4H-SiC [P63mc], Be on Si's site, on the hexagonal site of Si, net spin 1 μB at charge -1 and 0 μB at charge -2; HISS + one-dimensional multiphonon theory with HSE06 coupling (remark: such values missed their lab check badly, and real capture can be far faster); σn(T = 300 K) for direct multiphonon capture of an electron at a defect of charge -1: 5e-22 cm²
baddeleyite-type hafnium oxide, nearest-neighbor N(O)–H(i) pair, 3-coordinate O site, mean O–Hf bond length 2.08 Å, spin-only moments 1 μB (charge +3) and 0 μB (charge +2), charge +3 in a higher-lying local minimum; HISS + one-dimensional multiphonon theory with HSE06 coupling (remark: it has rearranged away from the named sites; one charge is never the lowest (negative U); the pair isn't bound at some charges; the host also self-traps holes; the repulsion is overstated; such values missed their lab check badly, and real capture can be far faster); direct multiphonon-emission cross section for valence-band hole capture at room temperature, q = +2: 4.4e-20 cm²
IGZO (InGaZnO4) [P2/m], Hg(Ga), cation-ordered structure, total magnetic moment 1 μB for q = 0 and 0 μB for q = -1; r2SCAN + one-dimensional multiphonon theory with HSE06 coupling (remark: from an extrapolated curve; other routes probably dominate; such values missed their lab check badly, and real capture can be far faster); direct multiphonon-emission cross section for valence-band hole capture at room temperature, q = -1: 7.6e-17 cm²
sinoite (disilicon dinitride oxide), Sn(Si), μ_tot(q = -1) = 1 μB, μ_tot(q = -2) = 0 μB; r2SCAN + one-dimensional multiphonon theory with HSE06 coupling (remark: one charge is never the lowest (negative U); one vibration describes it poorly; other routes probably dominate; such values missed their lab check badly, and real capture can be far faster); direct multiphonon-emission cross section for valence-band hole capture at room temperature, q = -2: 4.1e-19 cm²
zinc-blende Si0.5Ge0.5, Se(Si), chemically ordered alloy, total spin moment of 1 μ_B in the +1 charge state and 0 μ_B in the 0 charge state; HISS + one-dimensional multiphonon theory with HSE06 coupling (remark: from an extrapolated curve; other routes probably dominate; such values missed their lab check badly, and real capture can be far faster); σn(T = 300 K) for direct multiphonon capture of an electron at a defect of charge +1: 5.6e-19 cm²
CuAu-I ordered In0.5Ga0.5As [P-4m2], Nb(Ga), μ_tot(q = +1) = 1 μB, μ_tot(q = 0) = 2 μB; HISS + one-dimensional multiphonon theory with HSE06 coupling (remark: other routes probably dominate; depends on where the coupling is taken; such values missed their lab check badly, and real capture can be far faster); direct multiphonon-emission cross section for valence-band hole capture at room temperature, q = 0: 4e-19 cm²
diamond cubic Si [Fd-3m], interstitial Cu, net spin 0 μB at charge +1 and 1 μB at charge 0; DD-r2SCAN + one-dimensional multiphonon theory with HSE06 coupling (remark: from an extrapolated curve; other routes probably dominate; such values missed their lab check badly, and real capture can be far faster); σn(T = 300 K) for direct multiphonon capture of an electron at a defect of charge +1: 3.8e-17 cm²
beta-Ga2O3 [C2/m], vacancy of O next to interstitial H, on the O site with 3 Ga neighbours at a mean 1.91 Å, net spin 0 μB at charge +3 and 1 μB at charge +2, in a metastable form at charge +3; HSE06 + one-dimensional multiphonon theory (remark: it has rearranged away from the named sites; one charge is never the lowest (negative U); the pair isn't bound at some charges; one vibration describes it poorly; from an extrapolated curve; near or past the s-wave limit, so it only shows fast capture; such values missed their lab check badly, and real capture can be far faster); σn(T = 300 K) for direct multiphonon capture of an electron at a defect of charge +3: 1.5e-11 cm²; σn(T = 150 K) for direct multiphonon capture of an electron at a defect of charge +3: 3.3e-11 cm²; σn(T = 450 K) for direct multiphonon capture of an electron at a defect of charge +3: 8.5e-12 cm²; direct multiphonon rate coefficient for electron capture at room temperature into the defect with initial charge q = +3: 0.00033 cm³/s; thermal activation energy of σn near 300 K, electron capture at q = +3: -0.03 eV
gallium phosphide (GaP), Au(Ga), μ_tot(q = -1) = 1 μB, μ_tot(q = -2) = 0 μB; r2SCAN + one-dimensional multiphonon theory with HSE06 coupling (remark: from an extrapolated curve; other routes probably dominate; such values missed their lab check badly, and real capture can be far faster); direct multiphonon-emission cross section for valence-band hole capture at room temperature, q = -2: 2.6e-23 cm²
carbon (C) [Fd-3m], Ni(C), μ_tot(q = +2) = 0 μB, μ_tot(q = +1) = 1 μB; HISS + one-dimensional multiphonon theory with HSE06 coupling (remark: such values missed their lab check badly, and real capture can be far faster); direct multiphonon-emission cross section for valence-band hole capture at room temperature, q = +1: 5.1e-18 cm²
α-quartz silica [P3_221], Pd(Si), μ_tot(q = +1) = 1 μB, μ_tot(q = 0) = 2 μB; HISS + one-dimensional multiphonon theory with HSE06 coupling (remark: the spin is unsure; a lower state was found; from an extrapolated curve; such values missed their lab check badly, and real capture can be far faster); direct multiphonon-emission cross section for valence-band hole capture at room temperature, q = 0: 6.8e-16 cm²
beta-Si3N4 [P63/m], Rh on Si's site, net spin 0 μB at charge +1 and 1 μB at charge 0; DD-r2SCAN + one-dimensional multiphonon theory with HSE06 coupling (remark: depends on where the coupling is taken; such values missed their lab check badly, and real capture can be far faster); direct multiphonon-emission cross section for valence-band hole capture at room temperature, q = 0: 2.9e-17 cm²
gallium nitride (GaN), Rh(i), μ_tot(q = +3) = 0 μB, μ_tot(q = +2) = 1 μB; r2SCAN + one-dimensional multiphonon theory with HSE06 coupling (remark: the repulsion is overstated; such values missed their lab check badly, and real capture can be far faster); direct multiphonon-emission cross section for valence-band hole capture at room temperature, q = +2: 1.2e-20 cm²
diamond-cubic Ge [Fd-3m], Pt on Ge's site, net spin 1 μB at charge -1 and 0 μB at charge -2; HISS + one-dimensional multiphonon theory with HSE06 coupling (remark: the spin is unsure; the carrier changes its orbital on the way; such values missed their lab check badly, and real capture can be far faster); σn(T = 300 K) for direct multiphonon capture of an electron at a defect of charge -1: 1.1e-16 cm²
c-indium oxide, Ni(In), In site with 6 O ligands, mean bond length 2.18 Å, net spin moment 1 μB when the charge is 0 and 2 μB when it is -1; HSE06 + one-dimensional multiphonon theory (remark: such values missed their lab check badly, and real capture can be far faster); σn(T = 300 K) for direct multiphonon capture of an electron at a defect of charge 0: 8.9e-16 cm²; σn(T = 150 K) for direct multiphonon capture of an electron at a defect of charge 0: 1.5e-15 cm²; σn(T = 450 K) for direct multiphonon capture of an electron at a defect of charge 0: 6.3e-16 cm²; direct multiphonon rate coefficient for electron capture at room temperature into the defect with initial charge q = 0: 2.2e-08 cm³/s; thermal activation energy of σn near 300 K, electron capture at q = 0: -0.02 eV
alpha-alumina, P(O), μ_tot(q = +4) = 1 μB, μ_tot(q = +3) = 0 μB; r2SCAN + one-dimensional multiphonon theory with HSE06 coupling (remark: it has rearranged away from the named sites; an unsure charge correction; other routes probably dominate; the repulsion is overstated; such values missed their lab check badly, and real capture can be far faster); direct multiphonon-emission cross section for valence-band hole capture at room temperature, q = +3: 2e-24 cm²